Q: What does LAK on r²SCAN geometries give for a Ga atom (bonded to 4 O; 2.33 Å from the defect) at interstitial H (charge +1; as a hydroxyl; nearest metals Ga at 2.3 Å, Zn at 2.5 Å, Zn at 2.5 Å, In at 2.6 Å and Zn at 2.7 Å) in am-InGaZnO4 (remark: such values missed their lab check; a learned potential made the glass)?
A: The quadrupole coupling C_Q of ⁷¹Ga is 13.5 MHz.

Q: What does r2SCAN meta-GGA give for a Ga atom (bonded to 4 O; 3.52 Å from the defect) at an O vacancy (charge +2; the missing O was bonded to 3 Ga; nearest metals Ga at 2.6 Å, Ga at 2.8 Å, Ga at 2.8 Å, Ga at 3.0 Å and Ga at 3.2 Å) in am-Ga2O3 (remark: such values missed their lab check; a learned potential made the glass; the sign means little, as η is near 1)?
A: The quadrupole coupling C_Q of ⁷¹Ga is 6.2 MHz and the field-gradient asymmetry η is 0.98.